compound, space group, theory, distance from selenium to the closest atom in its first coordination shell [Å], maximum first-shell bond length around selenium [Å]
monoclinic Pb2Cd4Se3Te3, Cm, DFT-PBEsol, 2.645, 2.834
monoclinic AgZnGaSe3, Cm, DFT-HSE06, 2.363, 2.660
W4S3Se5, Pm, r²SCAN+D3(BJ), 2.522, 2.532
monoclinic TaPt3Se8, C2/m, r²SCAN+D3(BJ), 2.496, 2.608
ZrTiSe3Te, Cm, r²SCAN+rVV10, 2.559, 2.680
monoclinic PtSnSe3, C2/m, r²SCAN+rVV10, 2.459, 2.585
Pb4Cd2TeSSe4, C2, DFT-HSE06, 2.756, 3.192